First-principles data

r2SCAN+rVV10 gives BaSc2O2 [I4/mmm] a plasma frequency anisotropy ωp,mid/ωp,max along the principal axes of 1, a solar absorptance of a flat surface of 58 %, a visible light transmittance of a film 10 nm thick of 64 %, a −ε′/ε″ (1550 nm) of 0.10, a reflectance at 1550 nm of 58 % and a polarization contrast in reflectance at 1550 nm of 6 points. r2SCAN meta-GGA gives Li5Ti8O16 [P1] a plasma frequency anisotropy ωp,mid/ωp,max along the principal axes of 0.89, a solar absorptance of a flat surface of 65 %, a visible light transmittance of a film 10 nm thick of 73 %, a −ε′/ε″ (633 nm) of 0.00, a reflectance at 633 nm of 30 % and a polarization contrast in reflectance at 633 nm of 46 points.